Simulation summary

LiIn2F7 (Cmme) by DFT (r2SCAN) → heat of formation -2.86 eV atom⁻¹
As1 At3 Cd1 Mg2 (Pmm2) by r2SCAN+rVV10 → heat of formation -0.67 eV atom⁻¹
La1 Ni2 O6 Sr1 (R32) by DFT (r2SCAN) → heat of formation -2.15 eV atom⁻¹
Ce1 Co4 Fe8 (I4/mmm) by DFT (r2SCAN) → heat of formation -0.06 eV atom⁻¹
Ba4 I4 O1 Se1 (I222) by DFT (r2SCAN) → heat of formation -2.26 eV atom⁻¹
Cu5 S7 Sn2 (C2) by DFT (r2SCAN) → heat of formation -0.44 eV atom⁻¹
Ba2 O9 Os2 Sr2 (P321) by DFT (r2SCAN) → heat of formation -2.32 eV atom⁻¹
PbHfF6 (P-6) by r2SCAN+rVV10 → heat of formation -3.49 eV atom⁻¹